thermal ALD of MoSi2 on Si-terminated hexagonal MoSi2(10-11) from Mo((CH3)3CN)2(N(CH3)2)2, then SiH4, then H2, doses: 10 Pa for 2 s then 100 Pa for 10 s then 100 Pa for 10 s, with 5 s purges | a mean-field microkinetic model on r2SCAN+rVV10//rev-vdW-DF2 (worse than guessing on published processes) (remark: this model missed its lab check; growth from the precursor alone may be false; the model has no sink for the precursor's carbon, so any that stays limits growth; saturation is unsure, as dense layers rebuild the surface; no growth of MoSi2, with solid Si3N4 favoured; that may be false, as this functional puts deposition too far uphill; not yet steady) | net Mo growth per cycle (100 °C): 0.032 atoms/nm² | net Si growth per cycle (100 °C): 0.00 atoms/nm²